PBE gives SnSiGe2O8 (#44) (remark: doubtful: it includes the strain energy of another functional's geometry) an energy of mixing from SiGeO4 and SnGeO4 in the I41md structure of 35.52 meV/atom.